Computed values

Within ωB97M-V/SMD//B3LYP-D4, the aqueous cleavage of the Si-F bond of Si(OSiH3)3-F (a cluster model of fluorinated SiO2) by H3PO4 (microsolvated by 3 extra waters, 1 mol/L etchant, associative route) (remark: this method missed its lab check) is found to have a Gibbs energy of the addition intermediate at 25 °C measured from the isolated reactants of 37.5 kJ/mol.
the aqueous cleavage of the Si-O bond of Si(OH)2-O in the ring Si(OH)2O(Si(OH)2O) (a cluster model of strained SiO2) by HF with H3O⁺ (associative mechanism, 3 additional explicit waters, preformed etchant complex at 1 mol/L) was studied in ωB97M-V/C-PCM//B3LYP-D4 (remark: this method missed its lab check), where its Gibbs energy of the addition intermediate at 25 °C measured from the isolated reactants equals -11.8 kJ/mol.
H3PO4 attack on a GaCl2(H2O)-OGa(OH)2(H2O) cluster representing Ga2O3 with Ga–O bond rupture in aqueous medium (3 additional explicit water molecules, 1 M etchant, pathway in which the metal first binds the incoming group) was studied in ωB97M-V/SMD//B3LYP-D4 (remark: this method missed its lab check; a structure keeps a stray imaginary mode; includes the metal's uptake of water; the metal may hold too few waters; forms with a further bridge, which can be much lower, were left out), where its relative Gibbs energy ΔG of the intermediate (bond uncleaved, incoming non-water group bound to the metal, 25 °C, separated reactants as zero) equals -30.0 kJ/mol.
Within ωB97M-V/C-PCM//B3LYP-D4, aqueous-phase Si–H bond scission by H3PO4 in the native silicon oxide model cluster Si(OSiH3)3-H (microsolvated by 3 extra waters, 1 mol/L etchant, associative route) (remark: this method missed its lab check) is found to have a Gibbs energy of the addition intermediate at 25 °C measured from the isolated reactants of 56.2 kJ/mol.
Within ωB97M-V/C-PCM//B3LYP-D4, the breaking of the silicon-silicon bond in Si(OH)3-SiH3 (a molecular model of silicon) by the HF2⁻ ion in water (microsolvated by 6 extra waters, 1 mol/L etchant, associative route) (remark: this method missed its lab check) is found to have a Gibbs energy of the addition intermediate at 25 °C measured from the isolated reactants of 35.5 kJ/mol.